* Mg-Ti-Al compound Mg5TiAl2 (space group C222): EAM (force field) (remark: doubtful: it relaxed to a cell whose proportions differ from the given one's by over 8%) incompressibility 60 GPa
* Ta5NbN6 (tantalum niobium nitride) (space group I4/mmm): PET-OMAD-S (machine-learned potential) incompressibility 288 GPa
* CaAgPO4 (space group I-4): MACE-MPA-0 (machine-learned potential) incompressibility 54 GPa
* Bi3SbSeTe5 (space group Cm): SevenNet-0+D3(BJ) (machine-learned potential) incompressibility 40 GPa
* Ti-W-Sn compound TiW2Sn (space group Ama2): DFT (PBEsol) incompressibility 214 GPa
* Nb-Rh compound Nb2Rh (space group I4/mcm): PET-OMat-S (machine-learned potential) incompressibility 193 GPa
* K5H4Cl (space group Immm): HSE06 hybrid DFT incompressibility 15 GPa
* GeSnS2Te2 (space group P3m1): rVV10 incompressibility 33 GPa
* SrCa3TeS3 (space group Amm2): DFT (PBEsol) incompressibility 52 GPa
* Sr4SnGeO8 (space group C2/m): DFT (PBEsol) incompressibility 126 GPa
* GaAl2PN2 (space group P3m1): PET-OMAD-S (machine-learned potential) incompressibility 132 GPa
* Ta-Pt compound Ta4Pt (space group Fmmm): PET-OMAD-S (machine-learned potential) incompressibility 204 GPa